Relaxed structures from a DFT study of In on P's site near the interface of pseudomorphic In0.5Ga0.5As on InP(001)

They can include metastable forms and reference structures, such as a clean host or a free molecule. Learned potentials proposed many of the starting structures, and made any amorphous part.

A periodic cell (As56Ga24In73P39, charge +3, net moment 1 μB), relaxed in r2SCAN:
192
Lattice="11.8138 0 0 0 11.8138 0 0 0 35.5036" pbc="T T T"
As 4.371 1.583 0.788
As 10.269 1.577 0.791
As 1.527 4.35 0.795
As 7.428 4.34 0.789
As 4.361 7.484 0.795
As 10.274 7.487 0.789
As 1.523 10.249 0.79
As 7.434 10.256 0.791
In 5.901 0.011 2.23
In 11.806 0.009 2.228
In 5.9 5.914 2.229
In 11.806 5.919 2.232
Ga 2.948 2.961 2.266
Ga 8.85 2.959 2.267
Ga 2.942 8.867 2.269
Ga 8.853 8.869 2.265
As 1.597 1.464 3.698
As 7.503 1.465 3.703
As 4.298 4.456 3.7
As 10.204 4.455 3.697
As 1.595 7.373 3.705
As 7.504 7.372 3.698
As 4.297 10.363 3.697
As 10.205 10.362 3.699
In 11.808 2.96 5.147
In 5.901 8.867 5.147
Ga 2.948 0.006 5.18
Ga 8.855 0.005 5.181
In 5.9 2.961 5.151
Ga 2.948 5.912 5.182
Ga 8.855 5.913 5.18
In 11.806 8.868 5.152
As 4.314 1.483 6.62
As 10.222 1.484 6.619
As 1.584 4.431 6.62
As 7.492 4.432 6.62
As 4.315 7.391 6.62
As 10.221 7.39 6.621
As 1.585 10.339 6.621
As 7.491 10.337 6.62
In 5.903 0.004 8.093
In 11.81 0.004 8.094
Ga 2.95 2.957 8.082
Ga 8.857 2.957 8.082
In 5.903 5.911 8.094
In 11.81 5.911 8.094
Ga 2.95 8.864 8.082
Ga 8.856 8.864 8.082
As 1.595 1.483 9.543
As 7.502 1.483 9.542
As 4.309 4.427 9.542
As 10.216 4.427 9.543
As 1.595 7.389 9.542
As 7.502 7.389 9.543
As 4.309 10.334 9.543
As 10.216 10.334 9.542
Ga 2.953 0.001 11.005
Ga 8.86 0.001 11.005
In 5.905 2.955 11.016
In 11.812 2.954 11.016
Ga 2.953 5.908 11.005
Ga 8.859 5.907 11.005
In -0.001 8.861 11.016
In 5.906 8.862 11.016
As 4.32 1.463 12.467
As 10.227 1.462 12.467
As 1.59 4.441 12.466
As 7.496 4.442 12.466
As 4.321 7.369 12.466
As 10.227 7.369 12.466
As 1.59 10.349 12.466
As 7.497 10.348 12.466
Ga 2.954 2.951 13.906
Ga 8.862 2.951 13.905
Ga 2.957 8.86 13.904
Ga 8.862 8.858 13.906
In -0.001 5.902 13.961
In 5.908 5.906 13.963
In 0.002 11.812 13.963
In 5.908 11.812 13.961
As 1.605 1.503 15.391
As 7.513 1.502 15.388
As 4.308 4.396 15.39
As 10.215 4.394 15.39
As 1.607 7.408 15.384
As 7.512 7.41 15.39
As 4.309 10.303 15.39
As 10.215 10.303 15.39
Ga 2.956 5.904 16.816
Ga 8.863 5.901 16.818
Ga 2.959 11.811 16.818
Ga 8.863 11.811 16.817
In 0.002 2.947 16.889
In 5.911 2.949 16.884
In 0.006 8.852 16.881
In 5.913 8.858 16.888
As 4.375 1.371 18.302
As 10.275 1.369 18.305
As 1.545 4.526 18.3
As 7.454 4.521 18.302
As 4.369 7.28 18.3
As 10.284 7.274 18.298
As 1.55 10.425 18.297
As 7.455 10.433 18.304
In 2.964 2.954 19.844
In 8.88 8.858 19.843
In 5.918 0 19.907
In 8.859 2.942 19.856
In 0.001 5.895 19.906
In 5.906 5.896 19.896
In 2.965 8.858 19.854
In 0.001 11.792 19.894
P 1.478 1.484 21.332
P 7.393 7.398 21.333
P 7.384 1.492 21.373
P 4.444 4.399 21.36
P 10.345 4.394 21.362
P 1.476 7.401 21.353
P 4.449 10.311 21.362
P 10.35 10.306 21.366
In 2.975 0.021 22.791
In 11.801 2.9 22.821
In 2.955 5.904 22.791
In 8.84 5.885 22.792
In 0.013 8.846 22.843
In 5.959 8.872 22.822
In 8.869 11.804 22.818
In 5.91 2.95 22.856
P 4.434 1.467 24.326
P 10.336 1.45 24.331
P 1.502 4.379 24.265
P 7.391 4.429 24.326
P 4.482 7.355 24.266
P 10.311 7.377 24.295
P 7.407 10.339 24.331
P 1.48 10.366 24.294
In 11.665 5.703 25.636
In 3.16 9.015 25.632
In 0.014 0.001 25.812
In 5.938 0.019 25.791
In 2.94 2.924 25.796
In 8.842 2.923 25.791
In 5.936 5.92 25.798
In 8.86 8.845 25.811
In 1.421 7.439 27.235
P 1.474 1.473 27.294
P 7.383 1.476 27.296
P 4.423 4.439 27.262
P 10.295 4.389 27.303
P 7.386 7.385 27.294
P 10.354 10.322 27.295
P 4.474 10.381 27.304
In 2.954 0.017 28.774
In 8.853 0.006 28.802
In 5.916 2.944 28.797
In 11.8 2.929 28.763
In 8.845 5.907 28.773
In 5.932 8.874 28.764
In 3.164 5.697 29.056
In 11.662 9.015 29.06
P 4.414 1.495 30.259
P 10.323 1.493 30.264
P 1.43 4.393 30.298
P 7.38 4.433 30.257
P 4.451 7.445 30.297
P 10.262 7.367 30.33
P 7.382 10.336 30.266
P 1.509 10.399 30.331
In 5.901 0.013 31.732
In 11.789 0.053 31.782
In 2.959 2.927 31.812
In 8.847 2.961 31.774
In 5.932 5.902 31.768
In 11.798 5.92 31.781
In 2.941 8.877 31.827
In 8.808 8.885 31.826
P 7.369 1.462 33.22
P 4.426 4.463 33.225
P 10.323 4.453 33.234
P 1.463 7.367 33.244
P 4.438 10.382 33.236
P 10.331 10.373 33.233
P 1.46 1.472 33.266
P 7.357 7.37 33.265
In 8.846 0.015 34.748
In 5.903 2.958 34.688
In 11.796 2.976 34.713
In 5.885 8.88 34.714
In 11.801 8.874 34.698
In 2.953 0.005 34.763
In 2.95 5.912 34.755
In 8.855 5.908 34.761

A periodic cell (As56Ga24In73P39, charge +3, net moment 1 μB), relaxed in r2SCAN:
192
Lattice="11.8138 0 0 0 11.8138 0 0 0 35.5036" pbc="T T T"
As 4.387 1.565 0.791
As 10.284 1.56 0.789
As 1.542 4.327 0.789
As 7.445 4.324 0.792
As 4.381 7.469 0.79
As 10.295 7.473 0.796
As 1.538 10.229 0.796
As 7.452 10.239 0.788
In 0.011 5.899 2.232
In 5.915 5.899 2.229
In 0.006 11.807 2.23
In 5.917 11.807 2.231
Ga 2.962 2.946 2.267
Ga 8.866 2.943 2.268
Ga 2.96 8.849 2.27
Ga 8.868 8.855 2.267
As 1.608 1.453 3.699
As 7.515 1.452 3.704
As 4.309 4.444 3.7
As 10.216 4.443 3.699
As 1.609 7.357 3.705
As 7.515 7.36 3.699
As 4.31 10.35 3.699
As 10.216 10.351 3.701
In 0.005 2.948 5.149
In 5.911 2.949 5.15
In 5.912 8.855 5.149
Ga 2.959 5.901 5.184
Ga 8.865 5.902 5.18
In 0.004 8.855 5.15
Ga 2.958 11.809 5.18
Ga 8.866 11.809 5.184
As 4.32 1.477 6.621
As 10.229 1.477 6.621
As 1.591 4.423 6.621
As 7.498 4.425 6.62
As 4.322 7.384 6.622
As 10.227 7.383 6.621
As 1.592 10.331 6.62
As 7.498 10.331 6.621
Ga 2.955 2.951 8.084
Ga 8.862 2.952 8.084
In 0.002 5.904 8.095
In 5.909 5.904 8.095
Ga 2.956 8.858 8.084
Ga 8.862 8.858 8.084
In 0.002 11.811 8.095
In 5.909 11.811 8.095
As 1.596 1.481 9.543
As 7.503 1.481 9.543
As 4.31 4.426 9.544
As 10.217 4.426 9.544
As 1.596 7.388 9.543
As 7.503 7.388 9.543
As 4.31 10.333 9.544
As 10.217 10.332 9.544
Ga 2.952 0.002 11.007
Ga 8.86 0.001 11.007
In 5.906 2.953 11.017
In 11.813 2.953 11.018
Ga 2.952 5.908 11.007
Ga 8.858 5.908 11.007
In -0.001 8.86 11.018
In 5.906 8.861 11.018
As 4.315 1.467 12.468
As 10.223 1.467 12.469
As 1.585 4.446 12.468
As 7.491 4.446 12.467
As 4.316 7.374 12.468
As 10.221 7.374 12.467
As 1.585 10.354 12.467
As 7.492 10.352 12.468
Ga 2.949 2.957 13.908
Ga 8.856 2.957 13.907
Ga 2.951 8.867 13.906
Ga 8.857 8.863 13.908
In 5.903 0.003 13.963
In 11.811 0.003 13.964
In 5.903 5.91 13.964
In 11.807 5.908 13.962
As 1.597 1.512 15.392
As 7.503 1.512 15.389
As 4.298 4.406 15.392
As 10.204 4.405 15.393
As 1.594 7.421 15.385
As 7.503 7.418 15.392
As 4.299 10.313 15.393
As 10.206 10.312 15.392
Ga 2.949 0.009 16.821
Ga 8.853 0.007 16.817
Ga 2.943 5.917 16.814
Ga 8.852 5.911 16.822
In 5.902 2.958 16.887
In 11.807 2.958 16.888
In 5.902 8.867 16.888
In 11.809 8.865 16.887
As 4.361 1.386 18.307
As 10.262 1.384 18.304
As 1.529 4.544 18.298
As 7.439 4.535 18.307
As 4.351 7.295 18.298
As 10.266 7.29 18.303
As 1.535 10.444 18.303
As 7.44 10.447 18.303
In 2.95 2.977 19.843
In 8.858 8.873 19.847
In 5.905 0.013 19.909
In 11.801 0.003 19.899
In 8.847 2.954 19.858
In 5.882 5.91 19.894
In 11.8 5.91 19.907
In 2.95 8.874 19.856
P 1.458 1.523 21.335
P 7.355 7.418 21.333
P 7.369 1.509 21.374
P 4.426 4.417 21.369
P 10.327 4.412 21.364
P 1.462 7.415 21.355
P 4.43 10.33 21.364
P 10.333 10.323 21.362
In 8.855 0.006 22.816
In 2.962 0.057 22.778
In 11.79 2.94 22.84
In 2.937 5.923 22.803
In 8.802 5.897 22.777
In 5.922 8.884 22.837
In 11.81 8.864 22.836
In 5.896 2.964 22.861
P 4.415 1.488 24.332
P 10.32 1.472 24.328
P 1.482 4.426 24.304
P 7.37 4.446 24.332
P 4.44 7.375 24.302
P 10.266 7.399 24.262
P 1.46 10.408 24.264
P 7.385 10.357 24.327
In 11.598 5.763 25.639
In 3.106 9.076 25.635
In 0.013 0.033 25.798
In 5.923 0.034 25.792
In 8.827 2.937 25.792
In 2.939 2.955 25.814
In 5.906 5.921 25.814
In 8.826 8.848 25.796
In 1.543 7.319 27.231
P 1.476 1.481 27.295
P 7.38 1.479 27.297
P 4.42 4.442 27.299
P 10.295 4.386 27.306
P 7.377 7.383 27.295
P 10.342 10.332 27.258
P 4.477 10.381 27.306
In 2.967 0.027 28.766
In 8.848 0.011 28.798
In 0 2.938 28.775
In 5.914 2.945 28.804
In 8.833 5.892 28.765
In 5.923 8.861 28.776
In 3.107 5.757 29.059
In 11.595 9.077 29.051
P 4.433 1.476 30.268
P 10.343 1.474 30.258
P 1.461 4.351 30.332
P 7.399 4.412 30.267
P 10.306 7.336 30.295
P 4.497 7.415 30.334
P 1.538 10.349 30.292
P 7.401 10.318 30.259
In 5.921 11.805 31.735
In 11.811 0.022 31.766
In 2.979 2.9 31.827
In 8.87 2.939 31.776
In 0.017 5.889 31.78
In 5.961 5.88 31.784
In 2.973 8.844 31.826
In 8.836 8.864 31.811
P 7.388 1.443 33.221
P 4.448 4.442 33.235
P 10.342 4.436 33.235
P 1.479 7.351 33.245
P 4.455 10.363 33.236
P 10.353 10.35 33.224
P 1.482 1.429 33.264
P 7.399 7.348 33.266
In 0.001 2.947 34.704
In 5.922 2.939 34.694
In 0.005 8.855 34.7
In 5.912 8.858 34.706
In 8.866 11.809 34.744
In 2.967 5.893 34.755
In 8.883 5.889 34.771
In 2.972 11.792 34.772

A periodic cell (As56Ga24In73P39, charge +1, net moment 3 μB), relaxed in r2SCAN:
192
Lattice="11.8138 0 0 0 11.8138 0 0 0 35.5036" pbc="T T T"
As 4.379 1.57 0.788
As 10.278 1.57 0.787
As 1.535 4.342 0.791
As 7.44 4.333 0.788
As 4.369 7.473 0.792
As 10.287 7.48 0.792
As 1.53 10.238 0.792
As 7.439 10.247 0.787
In -0.001 0 2.228
In 5.909 0.001 2.232
In 0.003 5.909 2.234
In 5.908 5.905 2.228
Ga 2.955 2.953 2.262
Ga 8.859 2.951 2.264
Ga 2.95 8.856 2.267
Ga 8.86 8.862 2.261
As 1.603 1.46 3.699
As 7.509 1.461 3.705
As 4.304 4.447 3.701
As 10.211 4.447 3.7
As 1.602 7.367 3.709
As 7.509 7.367 3.699
As 4.303 10.353 3.7
As 10.21 10.355 3.701
Ga 2.953 0 5.177
Ga 8.86 0 5.179
In 0 2.953 5.151
In 5.906 2.954 5.154
Ga 2.955 5.905 5.18
Ga 8.86 5.907 5.177
In 5.907 8.86 5.151
In 11.811 8.863 5.155
As 4.317 1.477 6.623
As 10.225 1.478 6.623
As 1.588 4.429 6.624
As 7.495 4.431 6.624
As 4.319 7.385 6.624
As 10.223 7.384 6.624
As 1.588 10.339 6.624
As 7.495 10.337 6.624
In -0.001 0.002 8.097
In 5.906 0 8.096
Ga 2.953 2.953 8.078
Ga 8.86 2.954 8.077
In -0.001 5.907 8.096
In 5.907 5.908 8.098
Ga 2.953 8.861 8.078
Ga 8.86 8.86 8.078
As 1.596 1.486 9.547
As 7.503 1.485 9.546
As 4.31 4.422 9.547
As 10.216 4.423 9.547
As 1.596 7.392 9.547
As 7.503 7.393 9.547
As 4.309 10.33 9.547
As 10.217 10.329 9.547
Ga 2.953 0.001 10.998
Ga 8.86 0 10.997
In -0.001 2.954 11.018
In 5.906 2.954 11.018
Ga 2.953 5.907 10.997
Ga 8.859 5.907 10.998
In -0.001 8.861 11.018
In 5.906 8.861 11.018
As 4.317 1.461 12.47
As 10.224 1.46 12.47
As 1.589 4.447 12.47
As 7.495 4.447 12.47
As 4.317 7.368 12.47
As 10.224 7.367 12.47
As 1.588 10.355 12.469
As 7.496 10.354 12.47
Ga 2.953 2.954 13.898
Ga 8.86 2.955 13.897
Ga 2.954 8.863 13.896
Ga 8.86 8.861 13.898
In -0.001 0.001 13.963
In 5.907 0 13.961
In 5.906 5.908 13.962
In 11.811 5.905 13.961
As 1.602 1.51 15.394
As 7.509 1.511 15.39
As 4.303 4.398 15.393
As 10.21 4.396 15.394
As 1.602 7.418 15.386
As 7.509 7.417 15.394
As 4.305 10.305 15.393
As 10.21 10.304 15.393
Ga 2.955 0.002 16.813
Ga 8.859 0.003 16.81
Ga 2.951 5.911 16.807
Ga 8.859 5.907 16.813
In -0.001 2.953 16.889
In 5.908 2.953 16.884
In 0.002 8.859 16.883
In 5.908 8.862 16.889
As 4.368 1.376 18.306
As 10.269 1.375 18.306
As 1.541 4.538 18.302
As 7.45 4.529 18.306
As 4.36 7.284 18.302
As 10.276 7.28 18.303
As 1.545 10.434 18.302
As 7.45 10.443 18.305
In 2.959 2.965 19.842
In 8.871 8.866 19.843
In 5.911 0.005 19.908
In 8.857 2.95 19.856
In 5.896 5.902 19.895
In 11.812 5.906 19.908
In 2.956 8.863 19.855
In 11.809 11.803 19.896
P 1.47 1.503 21.332
P 7.376 7.408 21.332
P 7.377 1.502 21.373
P 4.437 4.406 21.367
P 10.341 4.405 21.364
P 1.471 7.408 21.363
P 4.439 10.317 21.364
P 10.342 10.315 21.367
In 2.964 0.033 22.788
In 8.862 0 22.822
In 11.804 2.925 22.834
In 2.95 5.911 22.809
In 8.829 5.899 22.789
In 5.937 8.871 22.833
In 5.906 2.956 22.864
In 0.003 8.858 22.852
P 4.424 1.472 24.326
P 10.33 1.469 24.327
P 1.494 4.4 24.291
P 7.388 4.44 24.326
P 4.464 7.364 24.291
P 10.288 7.39 24.288
P 7.391 10.348 24.326
P 1.469 10.39 24.287
In 11.66 5.759 25.658
In 3.106 9.018 25.653
In 0.001 0.017 25.814
In 5.925 0.021 25.799
In 2.951 2.941 25.814
In 8.841 2.937 25.798
In 5.92 5.91 25.815
In 8.844 8.86 25.813
P 1.476 1.477 27.297
P 7.383 1.477 27.294
P 4.469 4.393 27.284
P 10.305 4.397 27.309
In 1.481 7.382 27.305
P 7.382 7.384 27.297
P 4.466 10.372 27.309
P 10.301 10.375 27.282
In 2.951 0.011 28.784
In 8.838 0.021 28.802
In 0.002 2.943 28.782
In 5.929 2.93 28.802
In 8.849 5.909 28.783
In 5.917 8.858 28.782
In 3.106 5.754 28.944
In 11.663 9.008 28.936
P 4.425 1.48 30.267
P 10.332 1.487 30.266
P 1.471 4.378 30.308
P 7.394 4.42 30.267
P 4.468 7.403 30.307
P 10.29 7.379 30.306
P 7.387 10.328 30.267
P 1.494 10.368 30.304
In 0.004 5.909 31.749
In 5.906 11.811 31.736
In 11.806 0.03 31.765
In 2.963 2.919 31.81
In 8.864 2.954 31.777
In 5.941 5.896 31.767
In 2.952 8.857 31.791
In 8.828 8.867 31.808
P 7.379 1.453 33.221
P 4.439 4.45 33.23
P 10.343 4.453 33.23
P 1.472 7.36 33.233
P 4.437 10.361 33.23
P 10.34 10.363 33.229
P 1.471 1.451 33.265
P 7.378 7.359 33.265
In 8.857 0.003 34.742
In 5.912 2.949 34.689
In 11.81 2.963 34.703
In 2.957 5.903 34.744
In 5.896 8.865 34.704
In 11.812 8.863 34.689
In 8.872 5.901 34.758
In 2.96 11.802 34.759

A periodic cell (As56Ga24In73P39, net moment 2 μB), relaxed in r2SCAN:
192
Lattice="11.8138 0 0 0 11.8138 0 0 0 35.5036" pbc="T T T"
As 4.378 1.565 0.784
As 10.277 1.565 0.786
As 1.534 4.337 0.787
As 7.439 4.327 0.786
As 4.365 7.47 0.789
As 10.287 7.474 0.787
As 1.53 10.229 0.79
As 7.44 10.242 0.783
In 0.003 5.905 2.226
In 5.907 5.902 2.219
In 0 11.809 2.219
In 5.91 11.811 2.223
Ga 2.956 2.949 2.254
Ga 8.859 2.947 2.259
Ga 2.95 8.852 2.264
Ga 8.861 8.858 2.254
As 1.603 1.456 3.696
As 7.51 1.455 3.703
As 4.305 4.444 3.699
As 10.211 4.444 3.698
As 1.602 7.361 3.708
As 7.51 7.363 3.696
As 4.305 10.351 3.698
As 10.211 10.351 3.698
In 0.002 2.95 5.146
In 5.907 2.952 5.149
In 5.909 8.857 5.146
Ga 2.956 5.902 5.178
Ga 8.861 5.904 5.173
In -0.001 8.859 5.15
Ga 2.955 11.811 5.173
Ga 8.862 11.81 5.176
As 4.319 1.476 6.622
As 10.227 1.476 6.622
As 1.589 4.426 6.623
As 7.496 4.429 6.622
As 4.32 7.383 6.623
As 10.225 7.382 6.622
As 1.589 10.336 6.622
As 7.496 10.334 6.622
In 0.001 -0.001 8.096
In 5.908 -0.001 8.095
Ga 2.954 2.952 8.077
Ga 8.862 2.953 8.077
In 0.001 5.906 8.095
In 5.908 5.906 8.096
Ga 2.955 8.86 8.077
Ga 8.861 8.859 8.077
As 1.597 1.486 9.546
As 7.504 1.485 9.546
As 4.311 4.422 9.546
As 10.217 4.422 9.546
As 1.597 7.392 9.546
As 7.504 7.392 9.546
As 4.311 10.33 9.546
As 10.218 10.329 9.546
Ga 2.954 0.002 10.999
Ga 8.861 0.001 11
In 0.001 2.954 11.019
In 5.908 2.955 11.02
Ga 2.954 5.908 11
Ga 8.861 5.908 10.999
In 0.001 8.861 11.021
In 5.909 8.862 11.019
As 4.318 1.462 12.471
As 10.226 1.462 12.47
As 1.589 4.449 12.47
As 7.496 4.45 12.47
As 4.32 7.37 12.469
As 10.224 7.369 12.471
As 1.589 10.358 12.469
As 7.496 10.356 12.47
Ga 2.953 2.957 13.903
Ga 8.862 2.957 13.9
Ga 2.956 8.866 13.899
Ga 8.861 8.863 13.903
In 0.002 0.004 13.969
In 5.907 0.002 13.967
In 5.908 5.911 13.968
In 11.812 5.908 13.967
As 1.602 1.516 15.397
As 7.51 1.515 15.389
As 4.304 4.402 15.393
As 10.21 4.398 15.395
As 1.603 7.424 15.384
As 7.509 7.422 15.397
As 4.306 10.307 15.395
As 10.213 10.306 15.394
Ga 2.955 0.006 16.822
Ga 8.86 0.006 16.815
Ga 2.951 5.918 16.812
Ga 8.861 5.91 16.822
In 0 2.958 16.901
In 5.909 2.958 16.891
In 0.006 8.863 16.89
In 5.908 8.866 16.9
As 4.367 1.385 18.307
As 10.268 1.376 18.309
As 1.539 4.55 18.302
As 7.447 4.536 18.309
As 4.356 7.29 18.306
As 10.282 7.283 18.302
As 1.547 10.438 18.306
As 7.455 10.448 18.307
In 5.912 0.01 19.913
In 2.958 2.978 19.851
In 8.858 2.957 19.864
In 0.002 5.914 19.926
In 5.896 5.911 19.909
In 2.954 8.867 19.874
In 8.879 8.87 19.852
In 11.813 11.808 19.909
P 1.47 1.517 21.327
P 7.385 7.415 21.327
P 7.378 1.507 21.371
P 4.426 4.425 21.373
P 10.34 4.409 21.366
P 1.472 7.414 21.378
P 4.443 10.326 21.362
P 10.357 10.307 21.373
In 2.955 0.037 22.792
In 8.87 -0.001 22.818
In 0.001 2.941 22.847
In 8.84 5.914 22.803
In 5.937 8.869 22.836
In 5.901 2.968 22.861
In 2.951 5.926 22.855
In 0.015 8.862 22.897
P 4.426 1.481 24.316
P 10.334 1.468 24.32
P 1.464 4.421 24.314
P 7.385 4.446 24.32
P 4.464 7.409 24.298
P 10.308 7.362 24.312
P 1.512 10.391 24.296
P 7.399 10.352 24.316
In 0.017 0.005 25.796
In 5.942 0.039 25.786
In 8.825 2.922 25.787
In 2.941 2.95 25.798
In 11.675 5.774 25.804
In 5.907 5.927 25.796
In 8.853 8.851 25.798
In 3.076 8.99 25.787
P 1.476 1.477 27.293
P 7.384 1.479 27.294
P 10.25 4.343 27.317
P 4.464 4.399 27.274
In 1.489 7.396 27.266
P 7.381 7.385 27.293
P 4.518 10.425 27.3
P 10.306 10.37 27.273
In 2.962 0.007 28.766
In 8.841 0.012 28.79
In 5.919 2.934 28.789
In 11.802 2.933 28.774
In 8.839 5.896 28.775
In 5.912 8.87 28.765
In 3.066 5.757 28.914
In 11.664 8.972 28.911
P 4.42 1.484 30.269
P 10.329 1.474 30.271
P 1.464 4.362 30.309
P 7.38 4.418 30.271
P 4.458 7.397 30.285
P 10.274 7.371 30.307
P 7.39 10.322 30.269
P 1.49 10.36 30.284
In 11.812 5.902 31.731
In 5.904 11.808 31.721
In 11.811 0.015 31.751
In 2.954 2.914 31.805
In 8.859 2.95 31.765
In 5.926 5.901 31.752
In 2.95 8.854 31.765
In 8.824 8.857 31.804
P 7.376 1.447 33.22
P 4.434 4.447 33.228
P 10.34 4.447 33.227
P 1.47 7.355 33.222
P 4.434 10.356 33.222
P 10.341 10.354 33.228
P 1.467 1.439 33.267
P 7.368 7.352 33.267
In 5.909 2.946 34.678
In 11.807 2.957 34.693
In 2.953 5.902 34.732
In 8.868 5.896 34.748
In 0 8.855 34.678
In 5.891 8.862 34.695
In 2.959 11.794 34.75
In 8.858 11.811 34.732

A periodic cell (As56Ga24In73P39, charge +2, net moment 2 μB), relaxed in r2SCAN:
192
Lattice="11.8138 0 0 0 11.8138 0 0 0 35.5036" pbc="T T T"
As 4.378 1.572 0.786
As 10.278 1.57 0.786
As 1.536 4.341 0.789
As 7.44 4.332 0.787
As 4.37 7.475 0.789
As 10.285 7.482 0.789
As 1.531 10.237 0.789
As 7.44 10.247 0.786
In -0.001 0 2.223
In 5.908 0.002 2.227
In 0.003 5.911 2.228
In 5.907 5.905 2.223
Ga 2.954 2.953 2.262
Ga 8.859 2.951 2.264
Ga 2.951 8.857 2.266
Ga 8.859 8.862 2.261
As 1.602 1.458 3.696
As 7.509 1.458 3.702
As 4.304 4.449 3.698
As 10.211 4.449 3.696
As 1.603 7.366 3.705
As 7.509 7.365 3.696
As 4.304 10.356 3.698
As 10.21 10.357 3.698
In 0 2.954 5.146
In 5.905 2.954 5.148
In 5.907 8.86 5.146
In 11.812 8.862 5.149
Ga 2.953 0 5.177
Ga 8.86 -0.001 5.18
Ga 2.954 5.906 5.181
Ga 8.86 5.907 5.177
As 4.318 1.479 6.62
As 10.225 1.48 6.62
As 1.588 4.427 6.62
As 7.495 4.429 6.62
As 4.319 7.387 6.621
As 10.224 7.386 6.62
As 1.588 10.336 6.621
As 7.495 10.334 6.621
In -0.001 0.001 8.094
In 5.906 0 8.093
Ga 2.953 2.953 8.08
Ga 8.859 2.954 8.08
In -0.001 5.907 8.093
In 5.907 5.908 8.094
Ga 2.952 8.861 8.08
Ga 8.86 8.86 8.081
As 1.596 1.483 9.544
As 7.503 1.482 9.544
As 4.31 4.425 9.544
As 10.216 4.425 9.543
As 1.595 7.389 9.544
As 7.503 7.39 9.544
As 4.309 10.332 9.544
As 10.217 10.332 9.544
Ga 2.953 0.001 11.003
Ga 8.86 0 11.003
In -0.001 2.954 11.016
In 5.906 2.954 11.017
Ga 2.953 5.907 11.003
Ga 8.859 5.907 11.003
In -0.001 8.861 11.017
In 5.906 8.861 11.016
As 4.317 1.464 12.468
As 10.225 1.463 12.468
As 1.587 4.444 12.468
As 7.494 4.445 12.468
As 4.318 7.37 12.468
As 10.224 7.37 12.468
As 1.588 10.352 12.468
As 7.495 10.351 12.468
Ga 2.952 2.954 13.905
Ga 8.86 2.954 13.903
Ga 2.954 8.863 13.903
Ga 8.859 8.861 13.905
In 0 0.001 13.964
In 5.906 0 13.962
In 5.906 5.908 13.963
In 11.811 5.905 13.961
As 1.601 1.508 15.393
As 7.509 1.508 15.389
As 4.304 4.4 15.391
As 10.21 4.398 15.393
As 1.601 7.415 15.386
As 7.508 7.415 15.393
As 4.305 10.307 15.392
As 10.211 10.306 15.392
Ga 2.954 0.002 16.82
Ga 8.859 0.002 16.817
Ga 2.95 5.91 16.814
Ga 8.858 5.906 16.82
In 5.907 2.953 16.887
In 11.812 2.953 16.891
In 0.001 8.858 16.885
In 5.908 8.862 16.891
As 4.369 1.377 18.305
As 10.269 1.377 18.305
As 1.539 4.536 18.302
As 7.448 4.527 18.306
As 4.361 7.286 18.301
As 10.276 7.281 18.302
As 1.543 10.433 18.302
As 7.449 10.441 18.305
In 2.959 2.965 19.848
In 8.87 8.866 19.849
In 5.912 0.006 19.913
In 8.856 2.95 19.862
In 5.896 5.902 19.9
In 11.811 5.905 19.912
In 2.957 8.864 19.86
In 11.809 11.804 19.901
P 1.47 1.502 21.333
P 7.376 7.407 21.334
P 7.378 1.501 21.375
P 4.438 4.406 21.366
P 10.34 4.405 21.365
P 1.471 7.408 21.361
P 4.44 10.318 21.364
P 10.342 10.315 21.367
In 2.965 0.033 22.792
In 8.862 -0.001 22.826
In 11.802 2.923 22.836
In 2.95 5.91 22.808
In 8.828 5.897 22.793
In 5.938 8.873 22.836
In 5.906 2.955 22.868
In 0.004 8.857 22.851
P 4.425 1.471 24.328
P 10.33 1.467 24.329
P 1.497 4.398 24.288
P 7.388 4.438 24.328
P 4.465 7.362 24.288
P 10.29 7.389 24.286
P 7.392 10.346 24.329
P 1.469 10.389 24.285
In 3.109 9.019 25.649
In 11.66 5.753 25.651
In 0.005 0.016 25.815
In 5.926 0.019 25.801
In 2.95 2.938 25.813
In 8.842 2.936 25.802
In 5.922 5.911 25.815
In 8.846 8.856 25.813
P 1.476 1.477 27.297
P 7.383 1.477 27.294
P 4.459 4.403 27.282
P 10.306 4.398 27.307
In 1.478 7.383 27.297
P 7.383 7.384 27.297
P 4.466 10.371 27.307
P 10.313 10.364 27.282
In 2.954 0.012 28.78
In 8.842 0.018 28.803
In 0.001 2.942 28.779
In 5.926 2.934 28.803
In 8.849 5.908 28.78
In 5.919 8.859 28.779
In 3.109 5.75 28.967
In 11.66 9.016 28.964
P 4.425 1.482 30.265
P 10.332 1.488 30.264
P 1.467 4.377 30.309
P 7.394 4.422 30.264
P 4.468 7.408 30.307
P 10.288 7.375 30.307
P 7.387 10.328 30.265
P 1.501 10.372 30.307
In 5.907 11.813 31.733
In 11.803 0.035 31.767
In 2.965 2.917 31.811
In 8.862 2.954 31.776
In 0.002 5.908 31.753
In 5.942 5.895 31.766
In 2.953 8.858 31.797
In 8.826 8.871 31.81
P 7.378 1.453 33.22
P 4.439 4.45 33.228
P 10.341 4.452 33.23
P 1.471 7.359 33.233
P 4.439 10.364 33.23
P 10.34 10.364 33.228
P 1.471 1.451 33.264
P 7.377 7.36 33.263
In 8.856 0.004 34.742
In 5.912 2.949 34.687
In 11.809 2.963 34.701
In 2.957 5.904 34.743
In 5.897 8.867 34.702
In 11.811 8.863 34.688
In 8.87 5.901 34.757
In 2.96 11.803 34.758
